compound, space group, case, method, remark, result
Ga2AlN3, P3m1, +3% uniaxial strain along [0001], DFT (r2SCAN), -, strain energy 11.95 meV/atom; uniaxial stress σ (positive in tension) 11.69 GPa
CoPtAl5, Cm, on the lattice of CoNiAl5, DFT (r2SCAN), -, electron-phonon interaction constant lambda 0.276; 300 K electron mean free path 13.19 nm
Mn5Al3, Im-3m, -, hybrid DFT (HSE06), -, computed electronic band gap 0.00 eV
ScZnAlO4, Imma, -, DFT-PBEsol, doubtful, harmonic mean of the directional hole effective masses 1.195 m₀
NbTa2Ge2Si4, C222, -, AM05, -, computed electronic band gap 0.00 eV
ordered Sc0.75Ga0.25N, I4/mmm, constrained to the Sc3InN4 lattice, hybrid DFT (HSE06), -, average nearest-neighbor distance 2.259 Å; Ga-site bond length averaged over the 6 nearest neighbours 2.260 Å
NaAlAsH, P6_3mc, +2% [11-20] uniaxial strain, DFT (r2SCAN), -, softest optical mode frequency at q = 0 (negative if unstable) 58.51 cm⁻¹; average high-frequency dielectric constant 5.781; static refractive index n(0) averaged over directions 2.404
Au2Zn, Cmc2_1, -, DFT-PBEsol, -, bulk modulus 137 GPa